Simulation summary

Task: estimate the RPBE//r2SCAN+rVV10 result for the reaction Al(py)2* + 3 F* → Al vacancy + AlF3(py)2(g) (py = pyridine) at a top Al atom (originally bonded to 6 F) on α-AlF3(01-12) at its sixfold site (1.92 nm² cell) (remark: not checked against measurements; a state may be metastable).
Answer: desorption energy (E_des) of the etch product 2.52 eV

Q: What does r2SCAN+rVV10 give for the reaction Hf(NH2)3* + F* → Hf vacancy + HfF(NH2)3(g) at a top Hf atom (originally bonded to 6 F; already out on the surface, 6.3 Å from its lattice site) on fluorinated m-HfO2(-111), F areal density 18.3 × 10¹⁴ cm⁻² (1.31 nm² supercell with the surface rebuilt) (remark: not checked against measurements; the surface has many rebuilt forms, and lower ones may exist; the surface is metastable, as it has a lower form)?
A: The desorption energy (E_des) of the etch product is 3.94 eV.

Q: What does HSE06-D3(BJ)//r2SCAN+rVV10 give for the reaction Zr(NMe2)* + 3 F* → Zr vacancy + ZrF3(NMe2)(g) at a top Zr atom (originally bonded to 6 F) on amorphous ZrF4 (1.39 nm² cell) (remark: not checked against measurements; one site of one small amorphous model)?
A: The desorption energy (E_des) of the etch product is 3.14 eV.